Calculated properties

C6H10Te6 [C2, no. 5] (at 6 gigapascals) was studied in r²SCAN+D3(BJ), where its crystal density equals 4.958 g/cm³, its mean distance to the closest neighbouring atom equals 1.411 Å and its mean first-shell distance at the Te site equals 2.006 Å.
Cu4P3S4 [P-1, no. 2] (under biaxial strain of -2.4% in the (001) plane) was studied in PBEsol, where its total energy per atom referenced to zero strain equals 6.875 meV per atom and its average in-plane normal stress (+ tensile, − compressive) equals -2.513 GPa.
La2Lu2SiGeO [Cmmm, no. 65] was studied in SevenNet-l3i5 (machine-learned potential), where its compression modulus equals 95 GPa.
SrBiSbB2O7 [R3, no. 146] was studied in MACE-MPA-0 (machine-learned potential) (remark: without LO-TO splitting), where its highest Γ-point phonon frequency equals 914 cm^-1.
Within HSE06, Zn2Sn2AsP2Sb [P1, no. 1] (remark: doubtful: it includes the strain energy of another functional's geometry) is found to have a formation energy per atom of -0.20 eV/atom.
Within rev-vdW-DF2, Ce2GeBr2 [P-3m1, no. 164] is found to have a total magnetic moment per atom of 0.37 μB per atom.
Within PBEsol, Y2SeO6 [I-42m, no. 121] (under biaxial strain of -2% in the (110) plane) is found to have a total energy per atom referenced to zero strain of 9.299 meV per atom and an average in-plane normal stress (+ tensile, − compressive) of -5.516 GPa.
Fe4SnC2Se [P-6m2] was studied in r2SCAN, where its total magnetic moment per atom equals 0.77 μB per atom.
Within WC, Ag3Cu3Ga2 [Pmmm, no. 47] (using the Pd3Cu3Ga2 cell parameters) is found to have a density of electronic states g(E) within roughly 0.2 eV on either side of the Fermi level of 0.274 states/eV per atom.
Within LDA, C18H12F4 [P-1] (remark: doubtful) is found to have a m_h* (harmonic average over directions) of 0.577 m_0.
Ti3N2O [C2/m, no. 12] was studied in HSE12s, where its density of electronic states g(E) within roughly 0.4 eV on either side of the Fermi level equals 0.335 states/eV per atom.
TiMo4Cu [F-43m, no. 216] was studied in r2SCAN, where its compression modulus equals 190 GPa.